Simulation summary

| crystal | system | method | oxygen-17 hyperfine interaction tensor eigenvalue closest to zero [MHz] | principal component of A(¹⁷O) with the second-largest magnitude [MHz] | largest-magnitude principal value of the ¹⁷O hyperfine tensor [MHz] | core contribution to the ¹⁷O Fermi contact term [MHz] |
|---|---|---|---|---|---|---|
| baddeleyite-type hafnia | Ta–Sr defect pair (Ta_Hf–Sr_Hf), charge -2, spin 1/2, about C1 symmetry, nucleus: O with 3 Hf at 2.06 to 2.33 Å and 1 Ta at 2.29 Å, 2.29 Å from the atom with the most spin | HSE06 | 2.08 | 4.36 | -7.31 | 1.17 |